Computed values

Pt adatom on Pt(1 ML)/W(110), pseudomorphic / r2SCAN+rVV10 (remark: not checked against measurements; the added element's arrangement is assumed) / surface migration energy by the hopping mechanism, easiest direction: 0.406 eV
single Ru adatom on Ru(0001) with 25% of the surface-layer atoms replaced by Mn / RPBE (remark: not checked against measurements; the added element's arrangement is assumed) / surface migration energy by the hopping mechanism, easiest direction: 0.749 eV
a single Mo adatom on Cu(111) with Pb in a quarter of its top layer / RPBE (remark: not checked against measurements; the adatom is metastable, as it's lower once it enters or rearranges the surface; functionals disagree on its spin; the added element's arrangement is assumed) / surface migration energy by the hopping mechanism, easiest direction: 0.518 eV
isolated Mo adatom on a pseudomorphic Rh monolayer on Ir(111) / RPBE (remark: not checked against measurements; the added element's arrangement is assumed) / surface migration energy by the hopping mechanism, easiest direction: 0.472 eV